Calculated properties

CaBiO2Cl (P21/m)
functional: DFT-r2SCAN
electron effective mass: 0.93 m_e